DFT results

- Cs2PbZn2S4 (cesium lead zinc sulfide) [C2/m, No. 12], (010) facet, 4.0 Å film: DFT (PBEsol) surface formation energy 0.30 J/m2
- WO2 [Fddd]: SOGGA11 N(E) within ~0.4 eV of E_F 0.299 states/eV per atom
- NiSi2 (nickel silicide), (311)-cut slab, about 15 Å thick: HISS N(E) within ~0.2 eV of E_F 0.146 states/eV per atom
- intermetallic TaNbCo(110) surface [Fmmm, No. 69], 6.4 Å film: DFT (PBEsol) work function Φ 4.32 eV
- intermetallic Pd8ZnIn2(110) surface [C2/m, No. 12], 3.9 Å film: DFT (PBEsol) N(E) within ~0.2 eV of E_F 0.617 states/eV per atom
- MoIrSi (molybdenum iridium silicide) [Pnma, No. 62], neutral antisite Mo on the Ir sublattice (Mo_Ir), 24-atom cell, from the pure elements: r²SCAN-L (remark: doubtful: it includes the strain energy of another functional's geometry) formation energy 1.42 eV
- Rb2TaSCl5 [I4mm, No. 107], neutral vacant Cl site (Va_Cl) (5-fold site), 36-atom cell: DFT (PBEsol) (remark: doubtful: the moment doesn't fit the electron count, so bands are partly filled on this k-mesh) total spin magnetic moment of the cell 0.509 μB, largest on-site spin moment 0.210 μB
- intermetallic YGa3(111) surface [Pm-3m, No. 221], 14.6 Å film: DFT (PBEsol) work function Φ 4.07 eV
- intermetallic Co13Ni3 [Amm2, No. 38], neutral vacant Co site (Va_Co) (site 4 of 7), 32-atom cell, Ni-rich: DFT (r2SCAN) formation energy 1.73 eV
- Zr8PdPt7Sn2Ge2Si4 [Cm, No. 8]: DFT (PBEsol) average volume per atom 19.4 A^3/atom
- Ta2W2S7Te [P1, No. 1], Sc dopant on a Ta site (Sc_Ta) (4-fold site), 1 in 4: DFT (r2SCAN) (remark: doubtful: it includes the strain energy of another functional's geometry) substitution energy E_sub -0.27 eV
- intermetallic Mn2Pt5Zn(100) surface [Pbam, No. 55], 5.4 Å film: PBEsol+DMFT calculated band-gap energy 0.00 eV
- intermetallic YZr4Ru5 [P4/mmm, No. 123]: vdW-DF2 N(E) within ~0.2 eV of E_F 0.314 states/eV per atom
- intermetallic Mg5LaY2(100) surface [I4/mmm, No. 139], 7.9 Å film: DFT (r2SCAN) work function Φ 3.52 eV
- intermetallic RuPt12Pd3 [P4/mmm, No. 123], Ga dopant on a Pt site (Ga_Pt) (site 3 of 5), 1 in 24: hybrid DFT (HSE06) N(E) within ~0.4 eV of E_F 0.969 states/eV per atom
- BaCa2MgSi2O8 [P-3, No. 147], Na dopant on a Ca site (Na_Ca), 1 in 6: mBJ total spin magnetic moment of the cell 1 μB, largest on-site spin moment 0.276 μB